hexagonal Pd₅Co in No. 189 by PBEsol -> calculated band gap 0.00 eV
tetragonal Al₅P₄As in No. 119 by GFN1-xTB (tight binding) -> atomic volume 21.5 Å³ per atom
monoclinic ZnSeF in No. 5, +2.4% biaxial strain in (001), no Poisson relaxation by PBEsol -> E_strain 4.254 meV/atom, avg. in-plane stress (+ = tension) 1.302 GPa
triclinic ReLi₂Br₄Cl₂ in No. 2 by rVV10 (remark: not the ground state) -> isotropic shear modulus μ (Hill approximation) 9.97 GPa, Young's modulus E in the Hill approximation 25.44 GPa, frequency of the highest optical mode at Γ in the computed cell 294.6 cm^-1, maximum spin magnetic moment on a single atom 2.013 μB, ΔH_mix relative to Li₂ReCl₆ (R3̄) and Li₂ReBr₆ (R3̄) 3.643 meV/atom, Hill-averaged Poisson ratio 0.275
tetragonal PbHfO₄ in No. 88 by PBEsol -> mean electronic dielectric constant ε∞ 6.832, direction-averaged n(0) 2.614
tetragonal NiZnP in No. 129 by PET-OMat-S (machine-learned potential) (remark: without LO-TO splitting) -> top zone-centre optical mode 376 cm^-1
tetragonal MgLi₂GeTe₄ in No. 82, under biaxial strain of +1% in the (001) plane by LDA -> calculated band gap 1.02 eV
monoclinic Ga₄SeS₃ in No. 8 by LDA -> directionally averaged hole effective mass (harmonic mean) 0.306 m0